HSE06 with spin–orbit coupling gives LiYCu₂P₂ (space group P3̄m1, No. 164) a Seebeck coefficient at zero doping and T = 300 K of -13 μV/K, a Seebeck coefficient at zero doping and T = 600 K of -20 μV/K and a Seebeck coefficient at zero doping and T = 900 K of -22 μV/K.
r2SCAN with spin–orbit coupling gives electrons in the conduction band of ordered BaTe₀.₅Se₀.₂₅S₀.₂₅ (space group P2/m, No. 10) a thermopower at 600 K for a doping level of 1e+18 cm⁻³ of -587 μV/K, a thermopower at 600 K for a doping level of 1e+19 cm⁻³ of -390 μV/K, a thermopower at 600 K for a doping level of 1e+20 cm⁻³ of -200 μV/K and a thermopower at 600 K for a doping level of 1e+21 cm⁻³ of -64 μV/K.